{"compound": "C5H5NTe3", "space_group": "P-1, no. 2", "system": "P = 1.5 GPa", "method": "HSE06+D3(BJ)", "calculated VBM–CBM gap [eV]": 0.65}
{"compound": "V2TaHfO8", "space_group": "C2/m, no. 12", "method": "r2SCAN meta-GGA", "net spin moment [Bohr magnetons per atom]": 0.25}
{"compound": "V2Sn2SSe7", "space_group": "P3m1, no. 156", "method": "SOGGA", "net spin moment [Bohr magnetons per atom]": 0.04}
{"compound": "AlGa4BAs6", "space_group": "P3m1, no. 156", "system": "+2% biaxial strain in (11-20), no Poisson relaxation", "method": "GFN1-xTB (tight binding)", "E_strained − E_unstrained [meV atom⁻¹]": 8.199, "average in-plane stress (σ_xx + σ_yy)/2 (tensile > 0) [GPa]": 2.853}
{"compound": "Zn9Se8", "space_group": "Fm-3m, no. 225", "system": "fixed Co9Se8 cell", "method": "HSE06 hybrid DFT", "density of electronic states g(E) within roughly 0.4 eV on either side of the Fermi level [states/eV per atom]": 0.124}
{"compound": "TiNb2Pb3O9", "space_group": "P-3m1, no. 164", "method": "GAM", "density of electronic states g(E) within roughly 0.4 eV on either side of the Fermi level [states/eV per atom]": 0.339}
{"compound": "SnAlFe14", "space_group": "Cmmm, no. 65", "system": "(010) in-plane biaxial strain of +2%", "method": "HSE06 hybrid DFT", "net spin moment [Bohr magnetons per atom]": 2.38}
{"compound": "NbGaBa2O6", "space_group": "P4/mmm, no. 123", "system": "ε_[100] = -1.6%, uniaxial", "method": "r2SCAN meta-GGA", "remark": "doubtful", "electron band mass [m_0]": 0.45}